Formula, Symmetry, Functional, V/N [Å³ per atom]
BaSrAl8, Cmmm, PBEsol, 22
Al4NAs3, I-42m, PET-OMAD-S (machine-learned potential), 19